DFT results

With LDA, we obtain for nickeline (NiAs) (space group P63/mmc, No. 194) a softest optical mode frequency at q = 0 (negative if unstable) of 119.9 cm^-1.